Simulation summary

Crystal	Case	Functional	Remark	Result
Si(100)-(2×1), with one H on each dimer atom	reaction Si(nPr)(OMe)3 → Si(nPr)(OMe)2* + OMe* (opening one of the surface's Si-Si bonds; Si(nPr)(OMe)3 = trimethoxy(propyl)silane), 1.18 nm² cell, gas at 10 Pa	transition-state theory on ωB97M-V//r²SCAN+rVV10	r2SCAN+rVV10 missed its lab check on sticking probabilities; the product can fall back, so it assumes a further step that takes 1 s; with estimated vibrations	log10 of the net turnover frequency in s⁻¹ at 150 °C, neglecting competing reactions -18.1; log10 of the net turnover frequency in s⁻¹ at 250 °C, neglecting competing reactions -17.2; log10 of the net turnover frequency in s⁻¹ at 350 °C, neglecting competing reactions -17.2; log10 of the net turnover frequency in s⁻¹ at 450 °C, neglecting competing reactions -17.2
amorphous SiO2 with 4.1 OH per nm²	reaction WF6 → WF5* + F* at a full inhibitor layer of acetic acid (bound by AcOH + OH* → C2H3O2* + H2O; 3.4 per nm²), less one molecule per cell,, 1.45 nm² cell, gas at 10 Pa	transition-state theory on rev-vdW-DF2//r²SCAN+rVV10	not checked against measurements; one patch of a glass that a learned potential made; the product can fall back, so it assumes a further step that takes 1 s; the slab has a lower form; with estimated vibrations	log10 of the net turnover frequency in s⁻¹ at 250 °C, neglecting competing reactions -14.1; log10 of the net turnover frequency in s⁻¹ at 400 °C, neglecting competing reactions -14.1; log10 of the net turnover frequency in s⁻¹ at 550 °C, neglecting competing reactions -14.1
a-HfO2 slab with 6.7 surface OH per nm²	reaction iPrOH → OiPr* + H* (by O-H scission; iPrOH = isopropanol), cell footprint 1.19 nm², gas pressure set to 10 Pa	transition-state theory on optB88-vdW//r²SCAN+rVV10	r2SCAN+rVV10 missed its lab check on sticking probabilities; one patch of a glass that a learned potential made; the product can fall back, so it assumes a further step that takes 1 s; with estimated vibrations	log10 of the net turnover frequency in s⁻¹ at 150 °C, neglecting competing reactions -1.3; log10 of the net turnover frequency in s⁻¹ at 250 °C, neglecting competing reactions -2.9; log10 of the net turnover frequency in s⁻¹ at 350 °C, neglecting competing reactions -4.6; log10 of the net turnover frequency in s⁻¹ at 450 °C, neglecting competing reactions -5.8
β-Si3N4(0001) with 6.0 OH and 6.0 NH per nm²	reaction AcOH → OAc* + H* (by O-H scission, opening one of the surface's Si-N bonds; AcOH = acetic acid), 1.50 nm² cell, gas at 10 Pa	transition-state theory on HSE06-D3(BJ)//r²SCAN+rVV10	r2SCAN+rVV10 missed its lab check on sticking probabilities; a higher saddle may lie on the way; a lower path may exist; the product can fall back, so it assumes a further step that takes 1 s; the slab has a lower form; with estimated vibrations	log10 of the net turnover frequency in s⁻¹ at 150 °C, neglecting competing reactions -23.2; log10 of the net turnover frequency in s⁻¹ at 250 °C, neglecting competing reactions -21.5; log10 of the net turnover frequency in s⁻¹ at 350 °C, neglecting competing reactions -20.3; log10 of the net turnover frequency in s⁻¹ at 450 °C, neglecting competing reactions -19.4
Mo native oxide, modeled as a-MoO3 with 4.1 OH/nm²	reaction HfCl4 → HfCl3* + Cl*, cell footprint 1.46 nm², gas pressure set to 10 Pa	transition-state theory on r²SCAN+rVV10	this method missed its lab check on sticking probabilities; an upper limit; from a constrained structure, not a true saddle; one patch of a glass that a learned potential made; other bonds change too; the product can fall back, so it assumes a further step that takes 1 s; with estimated vibrations	log10 of the net turnover frequency in s⁻¹ at 150 °C, neglecting competing reactions -1.7; log10 of the net turnover frequency in s⁻¹ at 250 °C, neglecting competing reactions -4.0; log10 of the net turnover frequency in s⁻¹ at 350 °C, neglecting competing reactions -5.6; log10 of the net turnover frequency in s⁻¹ at 450 °C, neglecting competing reactions -6.7
clean TiN(100) surface	reaction MoCp2H2 → MoH2(C5H5)* + C5H5* (MoCp2H2 = bis(cyclopentadienyl)dihydridomolybdenum) at a full inhibitor layer of butanethiol (bound by BuSH → C4H9S* + ½ H2; 5.6 per nm²), less one molecule per cell,, cell footprint 1.78 nm², gas pressure set to 10 Pa	transition-state theory on rev-vdW-DF2//r²SCAN+rVV10	not checked against measurements; from a constrained structure, not a true saddle; the final products' energy is unknown; the inhibitors move aside, over an unknown barrier; the reference layer relaxed to a lower form; with estimated vibrations	log10 of the net turnover frequency in s⁻¹ at 150 °C, neglecting competing reactions -39.8; log10 of the net turnover frequency in s⁻¹ at 250 °C, neglecting competing reactions -32.4; log10 of the net turnover frequency in s⁻¹ at 350 °C, neglecting competing reactions -27.3
bare Cu(110)	reaction Hf(NMe2)4 → Hf(NMe2)3* + NMe2* (Hf(NMe2)4 = tetrakis(dimethylamido)hafnium) at a full inhibitor layer of butanethiol (bound by BuSH → C4H9S* + ½ H2; 5.6 per nm²), less one molecule per cell,, 1.08 nm² cell, gas at 10 Pa	transition-state theory on r²SCAN+rVV10	not checked against measurements; a surface atom is drawn up, over an unknown barrier; from a constrained structure, not a true saddle; the final products' energy is unknown; the inhibitors move aside, over an unknown barrier; with estimated vibrations	log10 of the net turnover frequency in s⁻¹ at 150 °C, neglecting competing reactions -39.7; log10 of the net turnover frequency in s⁻¹ at 250 °C, neglecting competing reactions -33.2; log10 of the net turnover frequency in s⁻¹ at 350 °C, neglecting competing reactions -28.7
a-Al2O3 slab with 7.2 surface OH per nm²	reaction O-H* + Hf(NMe2)4 → O-Hf(NMe2)3* + HNMe2 (Hf(NMe2)4 = tetrakis(dimethylamido)hafnium) at a full inhibitor layer of ethanol (bound by EtOH + OH* → C2H5O* + H2O; 5.4 per nm²), less one molecule per cell,, cell footprint 1.11 nm², gas pressure set to 10 Pa	transition-state theory on rev-vdW-DF2//r²SCAN+rVV10	not checked against measurements; from a constrained structure, not a true saddle; one patch of a glass that a learned potential made; the slab has a lower form; with estimated vibrations	log10 of the net turnover frequency in s⁻¹ at 150 °C, neglecting competing reactions -15.0; log10 of the net turnover frequency in s⁻¹ at 250 °C, neglecting competing reactions -13.1; log10 of the net turnover frequency in s⁻¹ at 350 °C, neglecting competing reactions -11.9